Calculated properties

## diamond cubic Si [Fd-3m], Pt on Si's site next to Sb on Si's site, charge 0, spin 1/2, about Cs symmetry
r2SCAN on HSE06 geometries results
net spin on all the Pt atoms: 0.22 electrons
net spin on all the Sb atoms: 0.01 electrons
net spin on all the Si atoms: 0.77 electrons